Calculated properties

We ran r2SCAN ΔSCF on r2SCAN+rVV10 geometries on a surface Co atom (bonded to 9 Co, and to O of the adsorbate; 0.1 Å above the adsorbate-free surface's top heavy atom; one of 2 alike) beside intact adsorbed tBuCOOH on uncovered (0001) face of cobalt (coverage 1.19 per nm²) (remark: its lab check passed, but had no case like this; about the mean of a spin-split line) and found that its Co 2p3/2 relative binding energy (substrate line set to zero) is -0.17 eV, its Co 2p3/2 initial-state shift vs. the substrate line is -0.20 eV and its ΔBE_final(Co 2p3/2) vs. substrate peak is 0.03 eV.